First-principles data

* SrHfV2O8 (space group C2/m), (101) surface, terminated by 2 O over 2 O and V, from the bulk band edges: HSE06 E_vac − E_CBM 3.9 eV
* LaAlO3 (space group R-3c), gold diffusing interstitially, rhombohedral, q=+3: HSE06 barrier to long-range migration in three dimensions 3.05 eV